Simulation summary

cubic MoSc<sub>3</sub>N<sub>4</sub> (space group I-43m)
functional: HSE06
theoretical least direct gap: 1.58 eV

LiBa3Zn4ScSi4TeO20 (space group C2)
functional: HSE06
theoretical least direct gap: 5.27 eV